DFT results

Formula  Symmetry  Case  Method  Remark  E_f [eV per atom]
Pd3Se4  C2/m  -  SG4  doubtful: it includes the strain energy of another functional's geometry  -0.3
CaMgP  I4/mmm  -  MACE-MPA-0 (machine-learned potential)  -  -0.8
Au10ZnAgSb2  I4/mmm  -  PET-MAD-S 1.6 (machine-learned potential)  -  0.0
MgSnO2  Pmm2  two-dimensional (2D) nanosheet, 1-layer  r2SCAN  doubtful: it includes the strain energy of another functional's geometry  -2.0
Bi2Si3O9  P63/m  -  OFR2  doubtful: it includes the strain energy of another functional's geometry  -2.3
CaZrP2O8  C2/m  -  HSE06  -  -3.0
Nb2VC2  C2/m  -  PBEsol  -  -0.6
K2InGaTe4  I-4  -  LDA  doubtful: it relaxed to a cell whose proportions differ from the given one's by over 8%  -0.6
Ca5Au2  C2/c  -  PET-MAD-S 1.6 (machine-learned potential)  -  -0.6
MoInO4  I41md  -  BEEF-vdW  doubtful: it includes the strain energy of another functional's geometry  -1.7
Ni8CuAg5  Amm2  -  MACE-MPA-0 (machine-learned potential)  -  0.2
V12Co3Pd  Fm-3  -  r2SCAN  -  -0.2
Pd3Au2Al  Cmmm  -  OFR2  doubtful: it includes the strain energy of another functional's geometry  -0.4
Hf4VGa3  I4/mcm  -  PBEsol  -  -0.4
HgZn3Se2Te2  R3m  -  MACE-MPA-0 (machine-learned potential)  -  -0.5
SrAu2SnSe4  I222  -  r2SCAN  -  -0.8
TiNi3Al6  Amm2  -  AM05  doubtful: it includes the strain energy of another functional's geometry  -0.4
Y2Pt4InGa  P-3m1  -  PBEsol  -  -1.0
HfZr2SeSTe4  Cm  -  r²SCAN+D3(BJ)  -  -1.2
LaBiO3  R-3  -  HSE06  -  -2.4
YScPd2Ga2  P-3m1  -  HSE06  doubtful: it includes the strain energy of another functional's geometry  -1.0
LaYAgZn  F-43m  -  HSE06  doubtful: it includes the strain energy of another functional's geometry  -0.3
W6Ag  C2/m  -  OFR2  doubtful: it includes the strain energy of another functional's geometry  0.3
ordered CdS0.2Te0.8  I-4m2  -  PBEsol  -  -0.4